Relaxed structures from a DFT study of Ti on Al's site in GaAlSb2 (P-4m2)

They can include metastable forms and reference structures, such as a clean host or a free molecule. Learned potentials proposed many of the starting structures, and made any amorphous part.

A periodic cell (Al11Ga12Sb24Ti, charge +1), relaxed in r2SCAN+rVV10:
48
Lattice="-4.3383 -8.6766 -6.1288 4.3383 -8.6766 6.1288 -8.6766 4.3383 6.1288" pbc="T T T"
Al -6.524 -6.509 -3.053
Ti -2.174 -6.496 -3.023
Sb -2.175 -13.021 -1.528
Sb -6.516 -8.679 -1.533
Sb -2.18 -8.712 -1.5
Sb -6.515 -4.328 -1.534
Sb -2.172 -4.286 -1.49
Ga -4.381 -8.678 0.029
Ga -8.68 -4.372 -0.016
Ga -4.375 -4.331 0.023
Sb -0.006 -15.184 1.515
Sb -4.339 -10.853 1.523
Sb -0.007 -10.847 1.525
Sb -8.664 -6.521 1.515
Sb -4.329 -6.505 1.529
Sb -0.002 -6.502 1.527
Sb -8.69 -2.173 1.515
Sb -4.349 -2.161 1.527
Sb -0.009 -2.155 1.536
Al -10.835 -6.524 3.038
Al -6.51 -10.846 3.06
Al -2.175 -10.836 3.066
Al -6.503 -6.511 3.064
Al -2.166 -6.502 3.073
Al -6.51 -2.176 3.082
Al -2.18 -2.174 3.072
Sb -6.506 -13.016 4.592
Sb -6.502 -8.682 4.596
Sb -2.162 -8.677 4.602
Sb 2.158 -8.669 4.606
Sb -6.501 -4.35 4.601
Sb -2.167 -4.338 4.601
Sb -6.501 0.005 4.597
Ga -0.004 -8.677 6.135
Ga -8.674 -8.646 6.105
Ga -4.334 -8.648 6.112
Ga -8.65 -4.334 6.143
Ga -4.332 -4.338 6.125
Ga -0.002 -4.333 6.125
Ga -8.641 0.012 6.148
Ga -4.339 -0.013 6.126
Sb -4.323 -6.502 7.648
Sb 0.006 -6.504 7.638
Sb -4.337 -2.177 7.647
Al -6.499 -6.484 9.165
Al -2.156 -6.509 9.189
Al -6.503 -2.168 9.181
Ga -4.337 -4.365 12.23

A periodic cell (Al11Ga12Sb24Ti, charge -1, atomic moments summing to 1.5 μB), relaxed in r2SCAN+rVV10:
48
Lattice="-4.3383 -8.6766 -6.1288 4.3383 -8.6766 6.1288 -8.6766 4.3383 6.1288" pbc="T T T"
Al -6.52 -6.511 -3.093
Ti -2.177 -6.496 -3.053
Al -2.158 -10.836 -3.045
Sb -2.179 -13.017 -1.547
Sb -6.497 -8.66 -1.519
Sb -2.168 -8.716 -1.483
Sb -6.49 -4.35 -1.542
Sb -2.152 -4.284 -1.474
Ga -4.335 -13.015 0
Ga -0.02 -13.031 -0.013
Ga -8.675 -8.669 -0.007
Ga -4.327 -8.703 0.029
Ga -0.014 -8.712 0.025
Ga -8.65 -4.337 -0.014
Ga -4.326 -4.308 0.016
Ga 0.004 -4.293 0.03
Sb -0.048 -15.197 1.485
Sb -4.359 -10.867 1.549
Sb 0.008 -10.879 1.533
Sb -8.674 -6.505 1.519
Sb -4.339 -6.501 1.521
Sb 0.006 -6.501 1.506
Sb -8.641 -2.172 1.489
Sb -4.331 -2.151 1.548
Sb 0.018 -2.138 1.545
Al -2.158 -6.491 3.048
Al -6.528 -10.856 3.083
Al -2.166 -10.853 3.064
Al 2.169 -10.851 3.078
Al -6.505 -6.503 3.066
Al 2.158 -6.506 3.057
Al -6.509 -2.161 3.06
Al -2.155 -2.151 3.077
Sb -6.514 -13.027 4.608
Sb -6.512 -8.672 4.599
Sb -2.155 -8.663 4.571
Sb 2.158 -8.674 4.579
Sb -6.52 -4.334 4.607
Sb -2.169 -4.331 4.601
Sb -6.515 0.006 4.606
Ga -4.313 -8.689 6.108
Ga 0.002 -8.681 6.125
Ga 4.312 -8.679 6.112
Ga -4.345 -4.344 6.127
Sb -4.349 -6.517 7.639
Sb -0.025 -6.513 7.644
Sb -4.344 -2.169 7.644
Al -2.188 -6.507 9.191

A periodic cell (Al11Ga12Sb24Ti, charge -3), relaxed in r2SCAN+rVV10:
48
Lattice="-4.3383 -8.6766 -6.1288 4.3383 -8.6766 6.1288 -8.6766 4.3383 6.1288" pbc="T T T"
Al -6.531 -6.517 -3.081
Ti -2.263 -6.479 -3.108
Al -2.2 -10.809 -3.048
Sb -2.185 -12.997 -1.568
Sb -2.154 -8.626 -1.57
Sb -6.472 -4.348 -1.553
Sb -6.473 -8.663 -1.502
Sb -2.142 -4.35 -1.526
Ga -4.319 -13.02 0.016
Ga -8.667 -8.659 -0.004
Ga -4.25 -8.697 0.047
Ga -0.033 -8.713 0.009
Ga -8.627 -4.311 0.007
Ga -4.285 -4.305 0.025
Ga 0 -4.295 0.017
Sb -0.09 -15.217 1.456
Sb -4.389 -10.876 1.548
Sb -0.023 -10.886 1.516
Sb -8.709 -6.505 1.52
Sb -4.369 -6.487 1.523
Sb -0.027 -6.497 1.48
Sb -4.381 -2.136 1.545
Sb -0.028 -2.143 1.529
Sb -8.738 -2.174 1.555
Al -2.186 -10.865 3.05
Al -2.177 -6.482 3.034
Al -6.551 -10.858 3.077
Al 2.14 -10.884 3.073
Al -6.528 -6.508 3.059
Al 2.12 -6.5 3.051
Al -6.554 -2.159 3.065
Al -2.191 -2.141 3.077
Sb -2.152 -8.66 4.535
Sb 2.156 -8.694 4.546
Sb -6.502 -13.028 4.591
Sb -6.503 -8.672 4.585
Sb -6.518 -4.34 4.6
Sb -2.162 -4.33 4.599
Sb -6.511 0.015 4.596
Ga -8.687 -8.694 6.109
Ga -4.29 -8.718 6.126
Ga 0.006 -8.681 6.112
Ga -4.344 -4.353 6.132
Sb -4.38 -6.52 7.633
Sb -0.035 -6.525 7.637
Sb -4.371 -2.166 7.635
Al -2.208 -6.5 9.176
Ga -4.353 -4.367 12.221

A periodic cell (Al11Ga12Sb24Ti, charge -3, atomic moments summing to 1.6 μB), relaxed in r2SCAN+rVV10:
48
Lattice="-4.3383 -8.6766 -6.1288 4.3383 -8.6766 6.1288 -8.6766 4.3383 6.1288" pbc="T T T"
Ti -2.348 -6.491 -3.162
Al -6.561 -6.518 -3.073
Al -2.158 -10.776 -3.019
Sb -2.188 -12.991 -1.576
Sb -6.471 -8.661 -1.499
Sb -2.106 -8.607 -1.536
Sb -6.469 -4.359 -1.531
Sb -2.11 -4.381 -1.527
Ga -4.318 -13.026 0.021
Ga -8.662 -8.657 0.007
Ga -4.241 -8.702 0.024
Ga -0.007 -8.719 0.042
Ga -8.619 -4.3 0.03
Ga -4.255 -4.306 0.008
Ga -0.006 -4.267 0.049
Sb -0.199 -15.199 1.396
Sb -0.006 -10.903 1.546
Sb -8.681 -6.5 1.546
Sb -4.339 -6.495 1.529
Sb 0.025 -6.492 1.497
Sb -4.362 -10.872 1.562
Sb -8.699 -2.17 1.593
Sb -4.33 -2.147 1.565
Sb 0.027 -2.101 1.565
Al -2.136 -6.493 3.031
Al -6.525 -10.857 3.082
Al -2.168 -10.879 3.067
Al 2.146 -10.91 3.09
Al -6.495 -6.503 3.073
Al 2.159 -6.5 3.058
Al -6.51 -2.154 3.067
Al -2.147 -2.132 3.08
Sb -2.138 -8.672 4.545
Sb 2.154 -8.699 4.536
Sb -6.493 -13.025 4.607
Sb -6.492 -8.677 4.598
Sb -6.511 -4.331 4.608
Sb -2.148 -4.332 4.586
Sb -6.517 0.007 4.615
Ga -8.694 -8.672 6.096
Ga -4.275 -8.733 6.134
Ga 0.02 -8.686 6.126
Ga -4.326 -4.357 6.128
Sb -4.384 -6.529 7.649
Sb -4.345 -2.174 7.648
Sb -0.069 -6.526 7.666
Al -2.225 -6.509 9.2
Ga -4.361 -4.357 12.211

A periodic cell (Al11Ga12Sb24Ti, charge -3, atomic moments summing to 2.2 μB), relaxed in r2SCAN+rVV10:
48
Lattice="-4.3383 -8.6766 -6.1288 4.3383 -8.6766 6.1288 -8.6766 4.3383 6.1288" pbc="T T T"
Al -6.51 -6.506 -3.093
Ti -2.249 -6.511 -3.124
Al -2.172 -10.761 -3.032
Sb -2.221 -12.986 -1.611
Sb -6.482 -8.653 -1.52
Sb -2.137 -8.639 -1.482
Sb -6.463 -4.355 -1.532
Sb -2.125 -4.366 -1.502
Ga -0.058 -13.031 -0.075
Ga -8.669 -8.661 0
Ga -4.295 -8.725 0.027
Ga -8.623 -4.328 0.014
Ga -4.27 -4.303 0.017
Ga -0.002 -4.266 0.049
Ga -0.007 -8.743 0.056
Sb -0.099 -15.173 1.421
Sb -0.008 -10.937 1.535
Sb -8.677 -6.501 1.548
Sb -4.331 -6.509 1.51
Sb 0.02 -6.5 1.477
Sb -8.647 -2.178 1.537
Sb 0.023 -2.085 1.542
Sb -4.368 -10.892 1.562
Sb -4.325 -2.142 1.57
Al -2.13 -6.489 3.025
Al 2.145 -6.496 3.04
Al -6.519 -10.856 3.106
Al -2.165 -10.87 3.063
Al 2.131 -10.912 3.093
Al -6.485 -6.501 3.075
Al -6.504 -2.154 3.073
Al -2.139 -2.139 3.079
Sb -2.139 -8.661 4.549
Sb 2.123 -8.682 4.521
Sb -6.509 -13.026 4.632
Sb -6.488 -8.668 4.615
Sb -6.521 -4.33 4.609
Sb -2.156 -4.33 4.594
Sb -6.523 0.012 4.609
Ga -4.281 -8.707 6.141
Ga 0.011 -8.684 6.134
Ga 4.271 -8.662 6.081
Ga 0.017 -4.369 6.147
Ga -4.337 -4.344 6.136
Sb -4.381 -6.522 7.66
Sb -0.048 -6.531 7.68
Sb -4.34 -2.164 7.669
Al -2.213 -6.505 9.206

A periodic cell (Al11Ga12Sb24Ti, charge -2, atomic moments summing to 1.9 μB), relaxed in r2SCAN+rVV10:
48
Lattice="-4.3383 -8.6766 -6.1288 4.3383 -8.6766 6.1288 -8.6766 4.3383 6.1288" pbc="T T T"
Ti -2.25 -6.502 -3.175
Al -6.542 -6.519 -3.078
Al -2.152 -10.78 -3.011
Sb -2.192 -12.996 -1.558
Sb -6.481 -8.66 -1.497
Sb -2.13 -8.614 -1.514
Sb -6.475 -4.364 -1.526
Sb -2.135 -4.389 -1.519
Ga -0.035 -13.01 -0.021
Ga -8.675 -8.661 0.001
Ga -4.272 -8.698 0.021
Ga -0.023 -8.715 0.04
Ga -8.634 -4.327 0.004
Ga -4.277 -4.3 0.008
Ga -0.026 -4.266 0.04
Sb -0.142 -15.194 1.424
Sb 0.004 -10.894 1.546
Sb -8.673 -6.502 1.537
Sb -4.336 -6.495 1.517
Sb 0.028 -6.489 1.492
Sb -8.624 -2.174 1.518
Sb -4.36 -10.871 1.552
Sb -4.316 -2.142 1.561
Sb 0.038 -2.108 1.561
Al -2.142 -6.489 3.03
Al -6.525 -10.86 3.088
Al -2.172 -10.876 3.072
Al 2.154 -10.91 3.101
Al -6.493 -6.501 3.073
Al 2.154 -6.503 3.067
Al -6.497 -2.151 3.073
Al -2.14 -2.134 3.084
Sb -6.508 -13.031 4.615
Sb -6.508 -8.675 4.606
Sb -2.146 -8.663 4.557
Sb 2.154 -8.697 4.56
Sb -6.524 -4.331 4.614
Sb -2.164 -4.331 4.596
Sb -6.528 0.008 4.625
Ga -4.295 -8.712 6.111
Ga 0.006 -8.687 6.127
Ga 4.305 -8.689 6.099
Ga -4.345 -4.353 6.128
Ga -0.001 -4.347 6.141
Sb -4.372 -6.531 7.639
Sb -4.345 -2.172 7.649
Sb -0.048 -6.523 7.654
Al -2.212 -6.514 9.197

A periodic cell (Al11Ga12Sb24Ti, atomic moments summing to 0.8 μB), relaxed in r2SCAN+rVV10:
48
Lattice="-4.3383 -8.6766 -6.1288 4.3383 -8.6766 6.1288 -8.6766 4.3383 6.1288" pbc="T T T"
Al -6.496 -6.51 -3.08
Ti -2.157 -6.491 -3.031
Sb -2.167 -13.009 -1.543
Sb -6.503 -8.667 -1.528
Sb -2.168 -8.711 -1.474
Sb -6.492 -4.341 -1.546
Sb -2.16 -4.281 -1.461
Ga -4.33 -13.009 -0.007
Ga -4.353 -8.69 0.03
Ga 0.013 -8.697 0.023
Ga -8.659 -4.354 -0.031
Ga -4.35 -4.311 0.024
Sb -0.002 -15.187 1.484
Sb -4.344 -10.859 1.535
Sb 0.013 -10.866 1.528
Sb -8.672 -6.509 1.507
Sb -4.333 -6.499 1.522
Sb 0.012 -6.502 1.516
Sb -8.664 -2.174 1.469
Sb -4.351 -2.149 1.54
Sb 0.003 -2.142 1.545
Al -6.516 -10.853 3.066
Al -2.162 -10.845 3.059
Al -10.832 -6.497 3.057
Al -6.506 -6.503 3.056
Al -2.156 -6.493 3.052
Al -6.526 -2.168 3.069
Al -2.173 -2.16 3.074
Sb -6.507 -13.028 4.59
Sb -6.504 -8.673 4.584
Sb -2.152 -8.668 4.575
Sb 2.167 -8.679 4.586
Sb -6.511 -4.343 4.6
Sb -2.162 -4.334 4.597
Sb -6.513 0.006 4.596
Ga -8.676 -8.669 6.104
Ga -4.319 -8.67 6.092
Ga 0.005 -8.679 6.12
Ga -4.335 -4.342 6.12
Ga -4.34 -0.002 6.117
Ga -8.652 0.033 6.161
Sb -4.328 -6.516 7.633
Sb 0.011 -6.509 7.634
Sb -4.337 -2.173 7.639
Al -6.491 -6.511 9.181
Al -2.159 -6.511 9.177
Al -6.503 -2.166 9.184
Ga -4.343 -4.351 12.231

A periodic cell (Al23Ga24Sb48Ti, atomic moments summing to 0.8 μB), relaxed in r2SCAN+rVV10:
96
Lattice="8.6766 0 -12.2576 4.3383 13.0149 -6.1288 8.6766 4.3383 12.2576" pbc="T T T"
Al 10.849 10.843 -15.319
Sb 10.848 8.676 -13.777
Sb 10.854 13.014 -13.778
Sb 15.181 12.996 -13.734
Ga 8.683 8.672 -12.252
Ga 13.014 8.677 -12.249
Ga 13.005 13.009 -12.226
Sb 8.667 2.171 -10.771
Sb 8.687 6.506 -10.729
Sb 13.018 6.507 -10.729
Sb 8.678 10.849 -10.736
Sb 13.012 10.838 -10.715
Sb 17.357 15.193 -10.724
Al 6.52 2.167 -9.192
Ti 10.855 2.17 -9.184
Al 6.517 6.508 -9.191
Al 10.852 6.505 -9.184
Al 6.51 10.84 -9.195
Al 10.843 10.84 -9.193
Al 15.185 10.844 -9.18
Sb 6.514 4.342 -7.651
Sb 6.512 13.01 -7.655
Sb 10.857 13.012 -7.667
Sb 10.848 4.357 -7.602
Sb 6.512 8.677 -7.646
Sb 10.846 8.68 -7.648
Sb 15.182 8.675 -7.642
Sb 15.185 13.02 -7.643
Ga 4.344 0 -6.129
Ga 4.347 4.333 -6.126
Ga 8.664 4.36 -6.099
Ga 13.023 4.365 -6.094
Ga 4.345 8.678 -6.122
Ga 8.681 8.678 -6.121
Ga 13.013 8.676 -6.12
Ga 8.695 13.008 -6.149
Ga 13.012 13.021 -6.125
Ga 17.356 13.015 -6.125
Sb 4.341 2.17 -4.603
Sb 8.68 2.18 -4.594
Sb 4.343 6.509 -4.607
Sb 8.667 6.525 -4.582
Sb 13.026 6.53 -4.568
Sb 4.34 10.854 -4.603
Sb 8.678 10.855 -4.602
Sb 13.013 10.855 -4.607
Sb 17.354 10.851 -4.603
Sb 13.011 15.188 -4.592
Sb 17.353 15.187 -4.601
Al 2.172 2.164 -3.064
Al 6.508 2.17 -3.065
Al 10.85 2.171 -3.057
Al 2.174 6.509 -3.068
Al 6.5 6.521 -3.056
Al 10.843 6.51 -3.05
Al 6.509 10.848 -3.057
Al 10.847 10.845 -3.061
Al 15.182 10.852 -3.068
Al 15.185 15.182 -3.055
Al 15.198 6.517 -3.048
Sb 2.173 4.341 -1.532
Sb 6.516 4.346 -1.533
Sb 10.845 4.34 -1.51
Sb 15.176 4.332 -1.534
Sb 6.504 8.681 -1.511
Sb 10.846 8.682 -1.51
Sb 15.181 8.694 -1.522
Sb 10.836 13.012 -1.515
Sb 15.187 13.014 -1.514
Ga 8.673 4.335 0.008
Ga 13.02 4.339 0.006
Ga 4.352 4.353 -0.021
Ga 8.675 8.681 0.011
Ga 13.019 8.679 0.009
Ga 17.353 8.687 -0.016
Ga 8.68 13.002 0.031
Ga 13.012 13.015 0.001
Sb 4.354 2.175 1.479
Sb 8.68 6.51 1.527
Sb 13.02 6.512 1.532
Sb 13.021 10.853 1.529
Sb 13.016 15.186 1.525
Sb 8.689 10.841 1.554
Al 6.495 2.168 3.073
Al 6.511 6.507 3.068
Al 10.849 6.504 3.071
Al 10.861 10.838 3.082
Al 10.847 15.175 3.064
Sb 6.498 4.343 4.614
Sb 10.846 4.339 4.615
Sb 10.85 8.671 4.619
Sb 10.851 13.015 4.615
Ga 8.673 4.337 6.131
Ga 8.677 8.675 6.136
Ga 13.006 17.343 6.108
Sb 8.678 6.509 7.656

A periodic cell (Al23Ga24Sb48Ti, charge +1), relaxed in r2SCAN+rVV10:
96
Lattice="8.6766 0 -12.2576 4.3383 13.0149 -6.1288 8.6766 4.3383 12.2576" pbc="T T T"
Sb 10.847 8.677 -13.781
Sb 10.836 13.009 -13.782
Sb 15.182 13.002 -13.755
Ga 13.015 8.683 -12.264
Ga 12.978 13.016 -12.234
Sb 8.669 2.172 -10.759
Sb 8.674 6.516 -10.735
Sb 13.023 6.516 -10.735
Sb 8.677 10.846 -10.738
Sb 13.015 10.841 -10.728
Sb 17.354 15.188 -10.72
Al 6.498 2.168 -9.18
Ti 10.844 2.172 -9.187
Al 10.848 6.525 -9.209
Al 10.838 10.84 -9.197
Al 15.186 10.849 -9.19
Sb 6.502 4.346 -7.66
Sb 6.508 8.678 -7.653
Sb 15.191 8.679 -7.652
Sb 6.508 13.011 -7.667
Sb 10.854 13.009 -7.655
Sb 10.847 4.359 -7.624
Sb 10.85 8.676 -7.645
Sb 15.187 13.014 -7.649
Ga 8.675 12.983 -6.151
Ga 8.64 4.34 -6.105
Ga 13.054 4.342 -6.107
Ga 4.342 8.671 -6.133
Ga 8.675 8.673 -6.135
Ga 13.024 8.68 -6.132
Ga 13.02 13.016 -6.126
Ga 17.355 13.014 -6.126
Sb 4.338 2.169 -4.609
Sb 8.674 2.17 -4.592
Sb 4.339 6.505 -4.61
Sb 8.684 6.514 -4.601
Sb 13.012 6.516 -4.604
Sb 4.332 10.838 -4.605
Sb 8.683 10.838 -4.604
Sb 13.017 10.846 -4.609
Sb 17.352 10.844 -4.609
Sb 13.012 15.183 -4.604
Sb 17.349 15.181 -4.605
Al 6.497 2.17 -3.06
Al 10.845 2.17 -3.052
Al 6.503 6.515 -3.071
Al 10.848 6.506 -3.055
Al 15.19 6.509 -3.067
Al 6.507 10.834 -3.079
Al 10.853 10.841 -3.065
Al 15.187 10.853 -3.068
Al 15.182 15.184 -3.06
Al 19.515 15.18 -3.065
Al 10.853 15.184 -3.049
Sb 2.172 4.345 -1.54
Sb 6.516 4.346 -1.53
Sb 10.847 4.34 -1.516
Sb 15.176 4.341 -1.528
Sb 6.512 8.679 -1.52
Sb 10.85 8.677 -1.52
Sb 15.179 8.68 -1.529
Sb 10.853 13.009 -1.524
Sb 15.185 13.015 -1.523
Ga 8.678 4.338 0.006
Ga 13.016 4.335 0.007
Ga 4.34 4.373 -0.026
Ga 8.684 8.674 0
Ga 13.018 8.675 0.005
Ga 17.357 8.713 -0.026
Ga 8.708 13.018 0.024
Ga 13.022 13.012 0.003
Ga 17.356 13.021 -0.006
Sb 4.344 2.171 1.501
Sb 8.684 6.506 1.523
Sb 13.017 6.506 1.524
Sb 8.678 10.84 1.526
Sb 13.012 10.844 1.522
Sb 13.014 15.181 1.519
Al 6.517 6.516 3.062
Al 10.85 6.511 3.07
Al 10.85 10.851 3.067
Al 15.18 10.853 3.06
Al 10.856 15.18 3.069
Al 15.183 15.176 3.056
Sb 6.52 4.347 4.601
Sb 10.845 4.34 4.603
Sb 10.848 8.681 4.604
Sb 10.846 13.016 4.61
Ga 8.685 4.337 6.133
Ga 13.007 4.338 6.131
Ga 8.682 8.676 6.129
Ga 13.013 8.676 6.128
Ga 13.015 17.321 6.105
Sb 8.677 6.508 7.649
Al 10.846 6.508 9.186
Al 10.845 10.856 9.182

A periodic cell (Al23Ga24Sb48Ti, charge -1, atomic moments summing to 1.5 μB), relaxed in r2SCAN+rVV10:
96
Lattice="8.6766 0 -12.2576 4.3383 13.0149 -6.1288 8.6766 4.3383 12.2576" pbc="T T T"
Al 10.861 10.849 -15.315
Sb 10.848 8.675 -13.777
Sb 10.854 13.023 -13.779
Sb 15.185 12.968 -13.748
Ga 8.686 13.012 -12.259
Ga 8.68 8.667 -12.248
Ga 13.015 8.668 -12.244
Ga 13.026 12.992 -12.244
Sb 8.628 2.166 -10.769
Sb 17.347 15.179 -10.751
Sb 8.685 6.5 -10.727
Sb 13.005 6.499 -10.729
Sb 8.677 10.842 -10.731
Sb 13.012 10.831 -10.717
Ti 10.846 2.174 -9.19
Al 6.517 6.502 -9.185
Al 10.845 6.524 -9.165
Al 10.849 10.845 -9.188
Al 15.183 10.843 -9.179
Al 6.505 10.851 -9.187
Sb 10.858 13.015 -7.669
Sb 6.515 4.328 -7.649
Sb 10.852 4.39 -7.615
Sb 6.51 8.677 -7.649
Sb 10.844 8.695 -7.639
Sb 15.183 8.672 -7.643
Sb 6.507 13.015 -7.643
Sb 15.19 13.021 -7.65
Ga 4.349 4.335 -6.127
Ga 8.691 4.366 -6.117
Ga 13.006 4.37 -6.108
Ga 4.343 8.679 -6.119
Ga 8.678 8.685 -6.116
Ga 13.014 8.683 -6.116
Ga 8.701 13.026 -6.138
Ga 13.017 13.023 -6.133
Ga 17.359 13.015 -6.128
Sb 4.344 2.166 -4.604
Sb 8.683 2.172 -4.616
Sb 4.34 6.505 -4.6
Sb 8.674 6.525 -4.588
Sb 13.021 6.527 -4.578
Sb 4.35 10.847 -4.602
Sb 8.672 10.856 -4.602
Sb 13.005 10.86 -4.606
Sb 17.351 10.85 -4.599
Sb 13.041 15.185 -4.599
Sb 17.369 15.181 -4.6
Al 2.177 2.168 -3.056
Al 6.522 2.17 -3.073
Al 10.849 2.172 -3.07
Al 2.169 6.501 -3.056
Al 6.512 6.511 -3.057
Al 10.844 6.514 -3.05
Al 15.189 6.518 -3.051
Al 10.838 10.857 -3.058
Al 15.172 10.86 -3.071
Al 15.203 15.189 -3.059
Al 6.511 10.833 -3.038
Sb 2.17 4.337 -1.514
Sb 6.525 4.341 -1.538
Sb 10.846 4.337 -1.519
Sb 15.169 4.327 -1.542
Sb 6.504 8.662 -1.51
Sb 10.839 8.686 -1.516
Sb 15.17 8.697 -1.532
Sb 10.839 13.024 -1.517
Sb 15.187 13.02 -1.518
Ga 4.366 4.33 -0.011
Ga 8.679 4.338 0.007
Ga 13.015 4.335 0.002
Ga 17.325 4.34 -0.011
Ga 8.674 8.678 0.015
Ga 13.01 8.68 0.006
Ga 17.33 8.669 -0.007
Ga 8.665 12.984 0.013
Ga 13.01 13.01 -0.002
Sb 4.39 2.172 1.494
Sb 8.661 6.507 1.534
Sb 12.986 6.507 1.523
Sb 13.021 10.848 1.535
Sb 13.01 15.174 1.528
Sb 8.687 10.832 1.556
Al 6.524 2.172 3.05
Al 15.167 6.507 3.04
Al 6.493 6.5 3.073
Al 10.828 6.504 3.069
Al 10.857 10.833 3.084
Al 10.826 15.175 3.05
Sb 6.5 4.333 4.615
Sb 10.843 4.34 4.617
Sb 10.847 8.666 4.621
Sb 10.852 13.014 4.608
Ga 8.668 4.333 6.136
Ga 8.674 8.674 6.142
Sb 8.681 6.504 7.662

A periodic cell (Al23Ga24Sb48Ti, atomic moments summing to 0.9 μB), relaxed in r2SCAN+rVV10:
96
Lattice="8.6766 0 -12.2576 4.3383 13.0149 -6.1288 8.6766 4.3383 12.2576" pbc="T T T"
Al 10.848 10.847 -15.317
Sb 10.849 8.677 -13.777
Sb 10.852 13.017 -13.779
Sb 15.186 12.993 -13.727
Ga 8.681 8.672 -12.254
Ga 8.681 13.013 -12.26
Ga 13.015 8.676 -12.248
Ga 13.003 13.005 -12.227
Sb 8.662 2.171 -10.782
Sb 8.684 6.505 -10.729
Sb 13.017 6.504 -10.729
Sb 8.681 10.843 -10.735
Sb 13.014 10.836 -10.715
Sb 17.354 15.186 -10.725
Al 6.518 2.17 -9.195
Ti 10.847 2.174 -9.183
Al 6.513 6.51 -9.19
Al 10.85 6.509 -9.182
Al 10.845 10.835 -9.188
Al 15.184 10.847 -9.176
Sb 6.514 4.339 -7.652
Sb 6.511 8.679 -7.651
Sb 6.511 13.011 -7.659
Sb 10.861 13.009 -7.662
Sb 10.844 4.368 -7.593
Sb 10.847 8.675 -7.637
Sb 15.186 8.675 -7.642
Sb 15.186 13.021 -7.644
Ga 4.346 4.337 -6.127
Ga 8.661 4.358 -6.095
Ga 13.028 4.357 -6.097
Ga 4.345 8.678 -6.123
Ga 8.675 8.68 -6.121
Ga 13.019 8.678 -6.118
Ga 8.693 13.006 -6.149
Ga 13.017 13.019 -6.122
Ga 17.356 13.016 -6.124
Sb 4.343 2.167 -4.608
Sb 8.676 2.173 -4.594
Sb 4.342 6.508 -4.604
Sb 8.676 6.526 -4.582
Sb 13.018 6.521 -4.581
Sb 4.341 10.848 -4.601
Sb 17.352 10.848 -4.603
Sb 8.68 10.851 -4.601
Sb 13.01 10.852 -4.603
Sb 13.011 15.185 -4.593
Sb 17.354 15.182 -4.599
Al 2.174 2.168 -3.067
Al 6.506 2.171 -3.062
Al 10.848 2.175 -3.055
Al 2.17 6.513 -3.067
Al 6.505 6.524 -3.057
Al 15.191 6.516 -3.055
Al 10.845 10.85 -3.057
Al 6.51 10.852 -3.059
Al 15.18 10.857 -3.069
Al 15.185 15.187 -3.057
Al 10.846 6.514 -3.044
Sb 2.175 4.343 -1.532
Sb 6.526 4.349 -1.533
Sb 10.848 4.341 -1.511
Sb 15.173 4.335 -1.535
Sb 6.509 8.687 -1.511
Sb 10.847 8.685 -1.51
Sb 15.177 8.691 -1.53
Sb 10.841 13.017 -1.515
Sb 15.186 13.018 -1.519
Ga 8.68 4.339 0.013
Ga 13.019 4.337 0.009
Ga 4.357 4.353 -0.023
Ga 8.679 8.679 0.015
Ga 13.019 8.677 0.011
Ga 17.349 8.693 -0.023
Ga 8.687 13.001 0.033
Ga 13.015 13.012 0.001
Sb 4.359 2.173 1.48
Sb 8.677 6.508 1.533
Sb 13.019 6.506 1.532
Sb 13.019 10.848 1.53
Sb 13.013 15.179 1.523
Sb 8.684 10.836 1.553
Al 6.5 2.171 3.072
Al 6.508 6.509 3.072
Al 10.848 6.509 3.071
Al 10.858 10.843 3.081
Al 10.846 15.178 3.065
Al 15.186 15.182 3.059
Sb 6.505 4.341 4.613
Sb 10.845 4.34 4.61
Sb 10.85 8.674 4.615
Sb 10.85 13.016 4.615
Ga 8.676 4.335 6.133
Ga 8.679 8.676 6.137
Ga 13.004 17.339 6.106
Sb 8.678 6.505 7.655

A periodic cell (Al11Ga12Sb24Ti, charge +1), relaxed in HSE06:
48
Lattice="-4.3383 -8.6766 -6.1288 4.3383 -8.6766 6.1288 -8.6766 4.3383 6.1288" pbc="T T T"
Al -6.522 -6.508 -3.052
Ti -2.174 -6.496 -3.026
Sb -2.178 -13.023 -1.535
Sb -6.519 -8.681 -1.539
Sb -2.178 -8.711 -1.506
Sb -6.514 -4.327 -1.539
Sb -2.175 -4.288 -1.497
Ga -4.383 -8.675 0.027
Ga -8.682 -4.37 -0.018
Ga -4.375 -4.333 0.027
Sb -0.007 -15.181 1.519
Sb -4.34 -10.85 1.526
Sb -0.004 -10.849 1.534
Sb -8.665 -6.518 1.519
Sb -4.326 -6.508 1.538
Sb -0.003 -6.499 1.531
Sb -8.687 -2.175 1.523
Sb -4.35 -2.158 1.531
Sb -0.006 -2.158 1.544
Al -10.832 -6.524 3.04
Al -6.507 -10.846 3.061
Al -2.175 -10.836 3.063
Al -6.503 -6.512 3.062
Al -2.164 -6.502 3.074
Al -6.507 -2.175 3.083
Al -2.18 -2.175 3.07
Sb -6.51 -13.018 4.585
Sb -6.501 -8.68 4.59
Sb -2.166 -8.678 4.596
Sb 2.16 -8.667 4.6
Sb -6.505 -4.352 4.594
Sb -2.166 -4.336 4.596
Sb -6.5 0.006 4.591
Ga -0.005 -8.674 6.133
Ga -8.675 -8.643 6.104
Ga -4.335 -8.65 6.117
Ga -8.651 -4.336 6.147
Ga -4.334 -4.335 6.123
Ga -0.003 -4.336 6.129
Ga -8.643 0.014 6.146
Ga -4.34 -0.015 6.13
Ga -8.676 4.31 6.106
Sb 0.009 -6.506 7.646
Sb -4.324 -6.499 7.652
Sb -4.334 -2.18 7.656
Al -6.497 -6.484 9.166
Al -2.156 -6.509 9.186
Al -6.503 -2.169 9.179
